Simulation summary

When the (100) surface plane of monoclinic TiGeSi (C2/c, monoclinic) (d_slab = 4.2 Å) is calculated with DFT (PBE) (remark: doubtful: it includes the strain energy of another functional's geometry), the E_surf is 1.4 J m-2.
When the (11-20) surface of CdHgSTe (R3m) (8.9 Å film) is calculated with PET-OMAD-S (machine-learned potential), the E_surf is 0.2 J m-2.
When the (110) surface plane of cubic CsKSe (F-43m, cubic) (d_slab = 14.2 Å) is calculated with revTPSS (remark: doubtful: it includes the strain energy of another functional's geometry), the E_surf is 0.2 J m-2.
When the (10-10) surface plane of hexagonal HfMnGe (P-62m, hexagonal) (d_slab = 22.6 Å) is calculated with DFT (PBEsol), the E_surf is 2.4 J m-2.
When the (100) surface plane of orthorhombic MgPb (Pmma, orthorhombic) (d_slab = 16.0 Å) is calculated with DFT-LDA (remark: doubtful: it includes the strain energy of another functional's geometry), the E_surf is 0.5 J m-2.
We ran PET-MAD-S 1.6 (machine-learned potential) on the (001) surface of HfTiSi4 (C2/m) (6.4 Å film) and found that its E_surf is 1.7 J m-2.
In experiments on TiC (Fm-3m), the mean surface energy is 1.19 J/m² (polycrystal). We ran DFT (PBE) on the (001) surface plane of rock-salt titanium monocarbide (d_slab = 13.0 Å) and found that its E_surf is 1.6 J m-2.
We ran r2SCAN meta-GGA on the (11-20) surface of GaAl3O6 (R-3) (7.3 Å film) and found that its E_surf is 1.7 J m-2.
When the (0001) surface of α-quartz GeO2 (P3221) (7.5 Å film) is calculated with DFT (PBEsol) (remark: doubtful: it includes the strain energy of another functional's geometry), the E_surf is 0.9 J m-2.
When the (010) surface plane of orthorhombic CoAgSn2 (Pmn21, orthorhombic) (d_slab = 13.8 Å) is calculated with r2SCAN meta-GGA (remark: doubtful: it includes the strain energy of another functional's geometry), the E_surf is 0.7 J m-2.
We ran DFT (PBEsol) on the (110) surface plane of tetragonal NbCo2Al (P4/mmm, tetragonal) (d_slab = 3.9 Å) and found that its E_surf is 2.3 J m-2.
When the (110) surface plane of tetragonal Ru2Pt2NiAl5 (P4mm, tetragonal) (d_slab = 4.4 Å) is calculated with DFT (PBEsol) (remark: doubtful: it includes the strain energy of another functional's geometry), the E_surf is 2.1 J m-2.
We ran SevenNet-l3i5 (machine-learned potential) on the (010) surface plane of orthorhombic PtNiSi2 (Pmc21, orthorhombic) (d_slab = 5.7 Å) and found that its E_surf is 1.8 J m-2.
We ran DFT (PBE) on the (100) surface plane of orthorhombic CuAl5 (Cmmm, orthorhombic) (d_slab = 7.9 Å) (remark: doubtful: it includes the strain energy of another functional's geometry) and found that its E_surf is 1.0 J m-2.
When the (100) surface plane of MnP-type platinum monogermanide (Pnma, orthorhombic) (d_slab = 11.5 Å) is calculated with DFT (PBEsol), the E_surf is 1.5 J m-2.
We ran SevenNet-l3i5 (machine-learned potential) on the (100) surface plane of tetragonal Sr2HfSnO6 (I4/m, tetragonal) (d_slab = 5.7 Å) and found that its E_surf is 1.0 J m-2.
Measurements on SiO2 (quartz, P3121) find a mean surface energy of 0.78 J/m² (powder). When the (0001) surface of α-quartz SiO2 (P3221) (5.5 Å film) is calculated with DFT (PBEsol), the E_surf is 2.4 J m-2.
We ran r2SCAN meta-GGA on the (001) surface plane of cubic sodium tetrathioantimonate (d_slab = 10.7 Å) and found that its E_surf is 0.3 J m-2.
We ran MEAM (force field) on the (110) surface plane of tetragonal Mn2CoNi (P4/mmm, tetragonal) (d_slab = 8.1 Å) and found that its E_surf is 1.1 J m-2.
When the (110) surface of RhAl3 (P4/mmm) (4.0 Å film) is calculated with DFT (PBEsol), the E_surf is 1.6 J m-2.
When the (110) surface plane of tetragonal ordered Sr0.5Ca0.5 (P4/mmm, tetragonal) (d_slab = 11.5 Å) is calculated with DFT (PBEsol), the E_surf is 0.6 J m-2.
When the (010) surface plane of monoclinic PtNiGeSi (P21/m, monoclinic) (d_slab = 7.2 Å) is calculated with PET-OMat-S (machine-learned potential), the E_surf is 1.3 J m-2.
We ran DFT (PBE) on the (10-10) surface plane of anti-CdI2-type dititanium monoxide (P-3m1, trigonal) (d_slab = 10.3 Å) and found that its E_surf is 2.6 J m-2.
We ran rigid-ion Morse (force field) on the (001) surface plane of monoclinic ordered Sn0.5Ge0.5O2 (P21/c, monoclinic) (d_slab = 7.5 Å) and found that its E_surf is 2.2 J m-2.